| compound | space group | system | functional | remark | isotropic HFCC of titanium-47 [MHz] | ⁴⁷Ti anisotropic hyperfine coupling b (A∥ = a + 2b) [MHz] |
|---|---|---|---|---|---|---|
| rutile TiO2 | P42/mnm | Al–Mg defect pair (Al_{Ti}–Mg_{Ti}), charge 0, spin 1/2, about C1 symmetry, nucleus: Ti with 6 O at 1.80 to 2.11 Å, 3.93 Å from the atom with the most spin | r2SCAN on HSE06 geometries | a lower, rearranged state exists; in a test radical the isotropic part was over 25% off the all-electron value | -1.19 | -0.33 |